Computed values

a mean-field microkinetic model on r2SCAN+rVV10//rev-vdW-DF2 (worse than guessing on published processes) gives thermal atomic layer deposition of Rh on Rh(111) using [RhCl(PF₃)₂]2, CH₃CH₂I and H₂, pulsed in that order (doses: 10 Pa for 2 s then 100 Pa for 10 s then 100 Pa for 10 s, with 5 s purges) (remark: this model missed its lab check; the slab's lower magnetic state isn't used; self-limited growth, with solid Rh2P favoured) a net Rh loading per cycle at T = 300 °C of 4.4 atoms/nm².